DFT results

DFT (PBEsol) gives BaPd2Pb2 (P4/nmm) a net spin moment of 0.0 Bohr magnetons per atom.
In the lab, CrSe (phase not stated) shows an ordered moment of 2.9 μB (for Cr, in the basal plane, only the component perpendicular to c; non-collinear umbrella structure, total moment is larger, neutron diffraction). r²SCAN+rVV10 gives CrSe (P42/mmc) a maximum magnetic moment on an individual atom of 3.52 μB, a volume magnetization μ$_{0M}$ of 0.99 T and an energy change from FM to the most stable non-FM ordering of 3 meV per magnetic atom.